Calculated properties

crystal & system & functional & remark & BE(O 1s) relative to E$_{vac}$ of the surface prior to adsorption (single-line experimental calibration) [eV] & O 1s BE shift from the substrate signal [eV] \\
\hline
am-HfO$_2$ with a surface OH concentration of 6.7 per nm² & surface O atom (bonded to H and Hf, and to Al of the adsorbate; level with the adsorbate-free surface's top heavy atom; one of 2 alike) beside intact adsorbed AlMeCl2, θ = 0.84 nm⁻² & HSE06 ΔSCF on r²SCAN+rVV10 geometries & its lab check passed, but had no case like this; one small patch, and a learned potential made the glass; partly dissociated, with a bond stretched by over 18% & 537.03 & 2.68 \\
α-cristobalite SiO$_2$(101) with 4.9 Q³ silanols/nm² & O atom (in C12H21O5Ti; bonded to O and C; one of 2 alike) of the adsorbed product of the step O-Ti(C5Me5)(OMe)2* + O3 → O-Ti(OMe)2(C5Me5O3)* (earlier: Ti(C5Me5)(OMe)3 binds at O-H and loses OMe as MeOH), θ = 0.61 nm⁻² & PBEsol ΔSCF on r²SCAN+rVV10 geometries & its lab check passed, but had no case like this; the product may have lower forms; less sure, as electrons probably drifted into a level that the hole pulls down & 538.84 & 0.90 \\